DFT results

[harmonic transition-state theory on rev-vdW-DF2] the reaction CH3NC(CH3)O* + O* → CH3NC(CH2)O* + OH* on Ru(10-11) (remark: this method missed its lab check on barriers; the barrier may be too low, as DFT didn't follow the whole path): log10 of the forward rate constant in s⁻¹ at 200 °C, per site at unit coverages = 0.9, log10 of the forward rate constant in s⁻¹ at 300 °C, per site at unit coverages = 3.0, log10 of the forward rate constant in s⁻¹ at 400 °C, per site at unit coverages = 4.4, log10 of the reverse rate constant in s⁻¹ at 300 °C, per site at unit coverages = 5.4
[HSE06 + Boltzmann transport with a constant relaxation time] IrSn2 in Fm-3m, r2SCAN structure (remark: the same calculation in r2SCAN missed its lab check on Hall coefficients for a constant mean free path): ordinary Hall coefficient R_0 in the weak-field limit at 295 K (negative for electron-like carriers) = 2.51 ×10⁻¹⁰ m³/C
[rev-vdW-DF2 on r2SCAN+rVV10 geometries] amorphous Ta2O5, reaction Ta-O + H2O → Ta-OH + H-O of one molecule with one Ta-O bond, at one 2.05 Å bond picked as typical, with the attacked Ta bonded to 6 O, and the leaving O to 3 Ta at angles of 108° and 124° to the bond (remark: barely checked against measurements; a learned potential made the glass; other bonds change too; probably about 0.2 eV too low, to judge by coupled cluster on molecules; the search is unsure in glasses with a metal; the attacked bond doesn't fully break; a higher saddle may lie on the way): transition-state energy relative to the gas-phase molecule and pristine glass = 1.18 eV, barrier to reaction from the molecule's energetically most favourable state beside the bond = 0.87 eV
[ωB97X-D3(BJ)] gaseous CH3N(CH3)SiH2OSiH2OH: permanent electric dipole moment (μ) = 0.77 D
[LAK on r2SCAN geometries] InGaZnO4 in the amorphous phase, Ga atom (bonded to 4 O at 1.82 to 1.89 Å), defect-free, quenched sample 7 (remark: such values missed their lab check; a learned potential made the glass; the sign means little, as η is near 1): ⁷¹Ga QCC (C_Q) = 9.3 MHz
[HSE06 on r2SCAN geometries] amorphous indium gallium zinc oxide with an atomic ratio of In:Ga:Zn = 2:2:1, O atom (bonded to 2 In and 1 Ga at 1.84 to 2.13 Å), defect-free, quenched sample 3 (remark: such values missed their lab check; a learned potential made the glass): electric quadrupole coupling constant C_Q of the O-17 nucleus = 3.96 MHz
[r²SCAN] polar orthorhombic (Pca21) ZrO2 with Gd on 6.25% of the cation sites and compensating vacancies on 1.56% of the O sites, clamped to the polar phase's (001) plane at +1% biaxial strain, in its own lowest orientation, one quasi-random Zr30Gd2O63 cell (remark: not checked against measurements; 4f levels left out): calculated energy gap (counting any defect levels) = 4.0 eV
[r2SCAN on HSE06 geometries] diamond-cubic germanium in Fd-3m, #227, defect pair of the vacancy and the vacancy, at the measured lattice, charge -1, spin 1/2, about Cs symmetry, nucleus: Ge with 3 Ge at 2.48 to 2.50 Å, 3.42 Å from the atom with the most spin (remark: this charge is never the stable one; may be spin-contaminated): net spin within the atom's Voronoi cell = 0.043 electrons